crystal & theory & remark & heat of dissociation at 298 K [kJ mol⁻¹] & reaction entropy at 298 K and 1 bar [J/(mol K)] \\
\hline
gas-phase reaction [FeCl2]2 → 2 FeCl2 & PBE0-D3(BJ) & a ground state's spin is unsure & 137.2 & 164 \\